Computed values

HfAgTeSe [No. 160], at 8 gigapascals; LDA; volume per atom 20.4 Å3/atom
TiTaSiGe [No. 59], biaxial ε_∥ = +1.2%, (100) plane; MACE-MPA-0 (machine-learned potential); volume per atom 16.1 Å3/atom